First-principles data

compound; system; method; remark; result
Rh(111) under a methylated silica monolayer that faces it with 2 methyl groups and 2 hydroxyl groups per Si8O12 cell; a model of a low-k dielectric; RPA; "not checked against measurements; an idealized interface; sensitive to the k-points"; work of adhesion, W_ad 0.164 J/m²
3C-SiC; H-vacancy pair (Hᵢ–V_{Si}), 3C, charge state 0, S = 3/2, approx. C_3v symmetry; DD-PBE0 on HSE06 geometries; "such values missed their lab check; a state with opposed spins is lower; not HSE06's ground state; not corrected for spin contamination"; "spin-spin contribution to the zero-field splitting D 1252 MHz; absolute value of the rhombic ZFS parameter E (spin-spin part) 0.00 MHz"